First-principles data

| crystal | space group | system | theory | remark | result |
|---|---|---|---|---|---|
| GaN | - | -2% strain applied along the [0001] axis | AM05 | - | ΔE vs. the undeformed cell 4.737 meV/atom; σ (uniaxial, tension positive) -6.617 GPa |
| zincblende ZnS | F-43m | (001) plane strained biaxially by +3% | Stillinger-Weber (force field) | - | ΔE vs. the undeformed cell 9.207 meV/atom; average in-plane normal stress (+ tensile, − compressive) 2.623 GPa |
| rocksalt SrSe | Fm-3m | (001) plane strained biaxially by -3.6% | optB88-vdW | - | ΔE vs. the undeformed cell 33.72 meV/atom; average in-plane normal stress (+ tensile, − compressive) -5.326 GPa |
| wurtzite SiC | - | (10-10) plane strained biaxially by +0.5% | Tersoff (force field) | - | ΔE vs. the undeformed cell 0.898 meV/atom; average in-plane normal stress (+ tensile, − compressive) 2.829 GPa |
| beta-cristobalite SiO2 | I-42d | +2.25% biaxial strain in the (001) plane | BKS (force field) | doubtful | ΔE vs. the undeformed cell 7.216 meV/atom; average in-plane normal stress (+ tensile, − compressive) 3.018 GPa |
| cubic ZrC | - | +3% strain applied along the [110] axis | MACE-MPA-0 (machine-learned potential) | - | ΔE vs. the undeformed cell 15.38 meV/atom; σ (uniaxial, tension positive) 11.86 GPa |
| Ga2Li3 | R-3m | +1.8% shear, axes [0001] and [11-20] | MACE-MPA-0 (machine-learned potential) | - | ΔE vs. the undeformed cell 0.406 meV/atom; shear stress 0.477 GPa |
| α-AlF3 | R-3c | (0001) plane strained biaxially by -3% | PET-OMat-S (machine-learned potential) | - | ΔE vs. the undeformed cell 3.992 meV/atom; average in-plane normal stress (+ tensile, − compressive) -1.874 GPa |
| AlBNAs | R3m | (10-10) plane strained biaxially by +2.4% | r2SCAN | - | ΔE vs. the undeformed cell 16.17 meV/atom; average in-plane normal stress (+ tensile, − compressive) 8.453 GPa |
| YGaN2 | P-4m2 | -3% biaxial strain in the (001) plane | PET-OMAD-S (machine-learned potential) | - | ΔE vs. the undeformed cell 12.91 meV/atom; average in-plane normal stress (+ tensile, − compressive) -4.766 GPa |
| cubic BP | - | +1% strain applied along the [111] axis | PET-OMAD-S (machine-learned potential) | - | ΔE vs. the undeformed cell 1.213 meV/atom; σ (uniaxial, tension positive) 3.419 GPa |
| Al | Fm-3m | -1% biaxial strain in the (110) plane | PBE+D3(BJ) | doubtful: the k-mesh, or the interpolation on it, may be too coarse | ΔE vs. the undeformed cell 0.829 meV/atom; average in-plane normal stress (+ tensile, − compressive) -1.087 GPa |
| ZnGeN2 | R-3m | (0001) plane strained biaxially by -1.2% | PBEsol+D3 | - | ΔE vs. the undeformed cell 5.246 meV/atom; average in-plane normal stress (+ tensile, − compressive) -7.075 GPa |
| anti-rutile Ti2N | - | +2.4% strain applied along the [110] axis | CHGNet 0.3.0 (machine-learned potential) | - | ΔE vs. the undeformed cell 4.313 meV/atom; σ (uniaxial, tension positive) 4.492 GPa |
| tetragonal GeO2 | - | (100) plane strained biaxially by +4.5%, remaining dimensions unchanged | rigid-ion Morse (force field) | - | ΔE vs. the undeformed cell 73.28 meV/atom; average in-plane normal stress (+ tensile, − compressive) 25.06 GPa |
| vacancy-ordered double perovskite TiCs2Cl6 | - | (001) plane strained biaxially by +0.8% | PBEsol | - | ΔE vs. the undeformed cell 0.083 meV/atom; average in-plane normal stress (+ tensile, − compressive) 0.140 GPa |
| beta-AlLi | Fd-3m | -1.5% strain applied along the [111] axis | r2SCAN | - | ΔE vs. the undeformed cell 1.444 meV/atom; σ (uniaxial, tension positive) -2.056 GPa |
| A-La2O3 | - | +1% uniaxial deformation along [11-20], cell otherwise fixed | PBEsol | - | ΔE vs. the undeformed cell 0.910 meV/atom; σ (uniaxial, tension positive) 2.109 GPa |
| CaCN2 | R-3m | (0001) plane strained biaxially by +0.8% | PET-OMAD-S (machine-learned potential) | - | ΔE vs. the undeformed cell 0.617 meV/atom; average in-plane normal stress (+ tensile, − compressive) 0.846 GPa |
| ZnSiN2 | R3m | -4.5% biaxial strain in the (0001) plane, other dimensions held | revPBE+D3(BJ) | - | ΔE vs. the undeformed cell 64.71 meV/atom; average in-plane normal stress (+ tensile, − compressive) -24.34 GPa |
| AlB2-type MgB2 | P6/mmm | +1.6% uniaxial deformation along [0001], cell otherwise fixed | CHGNet 0.3.0 (machine-learned potential) | - | ΔE vs. the undeformed cell 2.286 meV/atom; σ (uniaxial, tension positive) 4.403 GPa |
| rocksalt CaSe | Fm-3m | (001) plane strained biaxially by +2% | PBE+D3 | - | ΔE vs. the undeformed cell 7.713 meV/atom; average in-plane normal stress (+ tensile, − compressive) 2.270 GPa |
| CaF2 | Fm-3m | +1.5% uniaxial strain along [001] | PBE+D3 | - | ΔE vs. the undeformed cell 1.312 meV/atom; σ (uniaxial, tension positive) 2.019 GPa |
| tetragonal ZrO2 | - | +2% strain applied along the [110] axis | LDA | - | ΔE vs. the undeformed cell 6.096 meV/atom; σ (uniaxial, tension positive) 8.979 GPa |
| zinc-blende CdTe | F-43m | +2.4% uniaxial strain along [110], other dimensions held | MACE-MPA-0 (machine-learned potential) | - | ΔE vs. the undeformed cell 3.437 meV/atom; σ (uniaxial, tension positive) 1.233 GPa |
| ordered Ge0.5Si0.5C | R3m | (0001) plane strained biaxially by +1% | optB88-vdW | - | ΔE vs. the undeformed cell 3.344 meV/atom; average in-plane normal stress (+ tensile, − compressive) 4.428 GPa |
| SrAlGeH | P3m1 | +1% biaxial strain in the (0001) plane | SevenNet-0 (machine-learned potential) | - | ΔE vs. the undeformed cell 1.009 meV/atom; average in-plane normal stress (+ tensile, − compressive) 0.800 GPa |
| AlBAs2 | R3m | -2.25% biaxial strain in the (0001) plane, other dimensions held | PET-OMAD-S (machine-learned potential) | - | ΔE vs. the undeformed cell 11.58 meV/atom; average in-plane normal stress (+ tensile, − compressive) -4.731 GPa |
| GaAlP2 | P3m1 | +1% biaxial strain in the (0001) plane | rev-vdW-DF2 | - | ΔE vs. the undeformed cell 2.315 meV/atom; average in-plane normal stress (+ tensile, − compressive) 1.846 GPa |